Crystal & Space group & Case & Theory & Result & measured \\
\hline
CaYPtZn & F-43m, #216 & - & PBEsol & net moment 0.00 μB per atom & - \\
PdAuPb$_2$ & P-3m1, #164 & - & anisotropic Eliashberg theory in PBEsol & superconducting temperature by anisotropic Eliashberg theory 1.0 K & - \\
NaHgCl & P4/nmm, #129 & - & r2SCAN+rVV10, from the optical spectrum & plasma energy of the free electrons 4.26 eV & - \\
half-Heusler TiRhSb & F-43m & - & r2SCAN+rVV10 & lowest optical vibration at Γ 210 cm⁻¹; highest vibration at Γ, with the longitudinal shift 283 cm⁻¹; mean frequency of the polar vibrations 232 cm⁻¹ & - \\
Ti2AlB2 & P-6m2 & compare: mixture & PBEsol against the same mixture & energy in PBEsol above the mixture of its competing phases 13 meV per atom & - \\
GaAl$_2$ & I4/mmm, #139 & - & r2SCAN & density 4.21 g/cm³; energy above competing phases 65 meV/atom; cohesive energy 3.28 eV/atom; states at Fermi level 0.35 per eV per atom & - \\
Pd2AgBi & Fm-3m & - & r2SCAN & resistivity at 300 K 22.9 μΩ cm & - \\
BaSe3 & P-421m & - & r2SCAN+rVV10 & density 5.52 g/cm³; energy above competing phases -43 meV/atom; cohesive energy 3.85 eV/atom & density = 5.52 g/cm³ (BaS3 type, X-ray powder diffraction) \\
Hg3(SO4)S2 & R3m & - & rev-vdW-DF2 & net moment 0.00 μB per atom & - \\
Lu(BF$_4$)F$_2$ & P-4, #81 & - & r2SCAN & volume 13.7 Å³ per atom & - \\
AcP & Fm-3m, #225 & - & HSE06 & calculated least direct gap 0.72 eV & - \\
Th$_2$Sb$_2$AsS & P4mm, #99 & - & r2SCAN & phonon-limited resistivity at 300 K along the best direction 10.45 μΩ cm; ratio of the highest to the lowest resistivity by direction 53.04; phonon-limited resistivity at 77 K by Ziman's formula in r2SCAN 2.82 μΩ cm; rise of the phonon-limited resistivity with temperature at 300 K in r2SCAN 0.352 % per K; Drude lifetime of the electrons at 300 K in r2SCAN 13.3 fs; plasma energy in r2SCAN 4.86 eV & - \\